Simulation summary

* amorphous InGaZnO4, In atom (neighbours O at 2.14, 2.17, 2.18, 2.22, 2.28 and 2.36 Å; nearest metal Zn at 3.12 Å; 5.7 Å from the defect) at an O vacancy (charge +1; the missing O was bonded to 3 In and 1 Ga; nearest metals In at 2.0 Å, In at 2.1 Å, In at 2.4 Å, Ga at 2.4 Å and Ga at 2.9 Å): LAK on r2SCAN geometries (remark: not checked against measurements; a learned potential made the glass; the isotropic part lacks core polarization; this form is never the stable one in HSE06) isotropic ¹¹⁵In HFCC 69.6 MHz, ¹¹⁵In hyperfine coupling tensor principal component (smallest in magnitude) 66.4 MHz, ¹¹⁵In hyperfine coupling tensor principal component (intermediate in magnitude) 66.6 MHz, principal ¹¹⁵In hyperfine coupling constant of greatest magnitude 75.6 MHz